Computed values

Q: What does DFT (r2SCAN) give for the W/W5Si3/W trilayer of bcc W(110) and approximately 10 Å of W5Si3 quenched from the melt (lowest-energy structure of 3 small-cell samples, stack written from bottom to top, close-packed directions parallel) (remark: a learned potential made the glass; the film has at least partly crystallized)?
A: The net Bader charge per unit area of the lower W is 0.7 e/nm², the areal Bader charge density of the W5Si3 is -1.6 e/nm² and the electrons lost per unit area by the upper W (Bader analysis, negative if gained) is 1.0 e/nm².